Computed values

Within MS2, ordered KTa0.5Nb0.5O3 (Fm-3m) (remark: doubtful: it includes the strain energy of another functional's geometry) is found to have a mixing energy relative to KTaO3 and KNbO3 in the Pm-3m structure of 0.200 meV per atom.